cristobalite-like germanium diselenide [I-42d], iron interstitial defect | DD-RSH-CAM (remark: this charge state isn't settled) | shortest Fe–Se bond length, q = +2 2.55 Å | shortest Fe–Se bond length, q = 0 2.48 Å | shortest Fe–Se bond length, q = -2 2.45 Å | shortest Fe–Se bond length, q = -4 2.45 Å